## TiPtSiGe [Pmn21], (100) surface, 7.2 Å film
DFT (r2SCAN) results
DOS within ~0.2 eV of E<sub>F</sub>: 0.690 states/eV per atom

## B2 TiRu [Pm-3m], (110) surface, 10.8 Å film
vdW-DF-cx results
DOS within ~0.2 eV of E<sub>F</sub>: 0.686 states/eV per atom

## TiP-type ZrAs [P63/mmc], (11-20) surface, 5.7 Å film
DFT-PBEsol results
DOS within ~0.2 eV of E<sub>F</sub>: 0.502 states/eV per atom

## rock-salt ScP [Fm-3m]
DFT (LDA) results
DOS within ~0.2 eV of E<sub>F</sub>: 0.134 states/eV per atom

## B2 CoAl [Pm-3m], (110) surface, 16.1 Å film
DFT-PBEsol results
DOS within ~0.2 eV of E<sub>F</sub>: 0.498 states/eV per atom

## Si9C [Imm2]
DFT (LDA) results
DOS within ~0.2 eV of E<sub>F</sub>: 0.037 states/eV per atom

## Mn1 Ni2 Si1, thin (110)-oriented layer, ~8 Å thick
DFT-PBE results
DOS within ~0.2 eV of E<sub>F</sub>: 0.606 states/eV per atom
spin polarisation of the electronic states near the Fermi level: -8.99 %
maximum atom-resolved spin moment: 3.791 μB

## MnSe2, (001) film, about 9 Å thick, with Te for the outermost Se
DFT-PBE results
DOS within ~0.2 eV of E<sub>F</sub>: 0.575 states/eV per atom
spin polarisation of the electronic states near the Fermi level: -29.38 %
maximum atom-resolved spin moment: 3.502 μB

## ZrSnSe4 [P2/m], sheet, 2 layers
PBE+D3(BJ) results
DOS within ~0.2 eV of E<sub>F</sub>: 0.231 states/eV per atom

## hcp elemental iron [P6<sub>3</sub>/mmc, No. 194], (10-10)-oriented surface, 8.5 Å slab
DFT-PBE results
remark: doubtful
DOS within ~0.2 eV of E<sub>F</sub>: 1.942 states/eV per atom

## As2 Co2 Sr1 [I4/mmm, No. 139], (101)-oriented surface, 11.3 Å slab
AM05 results
DOS within ~0.2 eV of E<sub>F</sub>: 0.799 states/eV per atom
maximum atom-resolved spin moment: 0.002 μB

## Hf1 N3 Nb1 Ti1 [Imm2, No. 44], (010)-oriented surface, 8.7 Å slab
DFT (LDA) results
remark: doubtful
DOS within ~0.2 eV of E<sub>F</sub>: 0.471 states/eV per atom

## NaHg [Cmcm]
DFT-PBEsol results
DOS within ~0.2 eV of E<sub>F</sub>: 0.391 states/eV per atom

## MnP-type molybdenum monoarsenide
WC results
DOS within ~0.2 eV of E<sub>F</sub>: 0.579 states/eV per atom

## SnPbS2, (110) film, about 12 Å thick ({100} on the underlying cubic axes), with Hg for the outermost Pb
DFT (LDA) results
DOS within ~0.2 eV of E<sub>F</sub>: 0.282 states/eV per atom

## α-Ti [P63/mmc], (11-20) surface, 8.8 Å film
DFT-PBEsol results
remark: doubtful
DOS within ~0.2 eV of E<sub>F</sub>: 1.093 states/eV per atom